First-principles data

## SrIr2CuGa4 (space group R-3m, No. 166), (11-20)-oriented surface, 6.3-Å-thick slab
HSE06 results
calculated band gap: 0.00 eV

## Ba2Ag6As5 (space group I4/mmm, No. 139), neutral Ba vacancy defect (Vac_Ba), 26-site supercell
r2SCAN+SOC results
density of states within about 0.4 eV of the Fermi level: 0.288 states/eV per atom

## CuCoNiS4 (space group Imma, No. 74), neutral Cu-on-Ni antisite defect (Cu_Ni), 28-site supercell
r²SCAN results
density of states within about 0.4 eV of the Fermi level: 0.422 states/eV per atom

## Ag2HgGeS2Se2 (space group Fmm2), (110) surface, 5.8 Å film
r2SCAN+SOC results
remark: doubtful: it includes the strain energy of another functional's geometry
surface energy: 0.41 J/m²

## HfCoAl (space group P31m, No. 157)
PBEsol results
density of states within about 0.4 eV of the Fermi level: 0.695 states/eV per atom

## Li4Si2Se5S (space group Cm, No. 8)
LDA results
electron effective mass: 0.50 electron masses

## Ba2Cu2SSe2 (space group C2/m, No. 12), neutral Se vacancy defect (Vac_Se), 28-site supercell
HSE06 results
mean outward shift of the defect site's first shell of neighbours: -0.183 Å
largest shift of a host atom: 0.371 Å

## Pb5SSe2Te2 (space group Immm, No. 71), (100)-oriented surface, 8.8-Å-thick slab
vdW-DF2 results
remark: doubtful: it includes the strain energy of another functional's geometry
surface energy: 0.24 J/m²

## Pb6S2Te3Se (space group C2, No. 5)
PET-MAD-S 1.6 (machine-learned potential) results
highest zone-centre vibration of the computed cell: 165.1 cm⁻¹

## LaYS3 (space group P21/m, No. 11), As incorporated on the S sublattice (As_S) (5-fold site), 1-in-24 replacement
r²SCAN results
net spin moment of the cell: 1 μB
largest spin moment on one atom: 0.477 μB

## Sc3BiTe2 (space group I4/mmm, No. 139), (110)-oriented surface, 5.8-Å-thick slab
HSE06 results
remark: doubtful: it includes the strain energy of another functional's geometry
surface energy: 0.29 J/m²

## Zn5S3Se2 (space group Imm2, No. 44), (100)-oriented surface, 7.7-Å-thick slab
PET-MAD-S 1.6 (machine-learned potential) results
surface energy: 0.48 J/m²

## beta-CuCNS (space group P63mc, No. 186), Hf incorporated on the Cu sublattice (Hf_Cu), 1-in-8 replacement
PBEsol+SOC results
net spin moment of the cell: 2.986 μB
largest spin moment on one atom: 1.109 μB
largest orbital moment on one atom, in size: 0.197 μB

## TiO2 (space group Pnma, No. 62), (001)-oriented surface, 13.6-Å-thick slab
HSEsol results
calculated smallest direct gap: 4.225 eV
experiment: bulk TiO2 (anatase, I41/amd): smallest direct gap 3.5 eV

## ZrCuGa (space group P-6m2), neutral Ga-on-Zr antisite (site 2 of 2), 36-atom cell
r2SCAN+D3(BJ)-ATM results
density of states within about 0.4 eV of the Fermi level: 0.429 states/eV per atom

## Cs2PdHgBr6 (space group I4/mmm, No. 139), S incorporated on the Br sublattice (S_Br) (next to 1 Pd), 1-in-24 replacement
PBE0 results
calculated widest gap near the Fermi level: 2.506 eV
calculated gap between filled and empty levels: 2.506 eV
net spin moment of the cell: 1 μB
largest spin moment on one atom: 0.561 μB

## In5N2As2Sb (space group Cm, No. 8), (010)-oriented surface, 8.0-Å-thick slab
PBEsol results
electron affinity: 4.26 eV

## scheelite-type YVO4, H incorporated on the O sublattice (H_O), with 12.5% hydrogen
optB88-vdW results
remark: doubtful
calculated widest gap near the Fermi level: 2.434 eV
experiment: undoped YVO4 (I41/amd): band gap 3.7 eV (host lattice of activated phosphor)

## Y2Zr2N3 (space group C2/m, No. 12)
HSE06 results
formation energy: -1.59 eV per atom

## La4Cu2O (space group I4/mmm, No. 139), neutral La vacancy defect (Vac_La) (next to 1 Cu and 1 O), 35-site supercell
HSE03 results
density of states within about 0.4 eV of the Fermi level: 0.739 states/eV per atom

## Pb2Bi2S3Po2 (space group P-3m1, No. 164)
HSE06 results
calculated widest gap near the Fermi level: 0.627 eV
calculated gap between filled and empty levels: 0.627 eV

## WMoSSe3 (space group P21/m), sheet, 4 layers
TM results
hole mass (harmonic mean over directions): 1.015 m_e

## Hf2Ta3V2C7 (space group R3m, No. 160), P incorporated on the C sublattice (P_C) (site 3 of 7), with 14.3% phosphorus
PBEsol+DMFT results
largest lasting moment of a d shell in the paramagnet: 0.341 μB
largest instantaneous moment of a d shell: 1.831 μB

## HfTi2Ru4Al (space group Pmmm, No. 47)
PBEsol results
volume: 14.5 Å³ per atom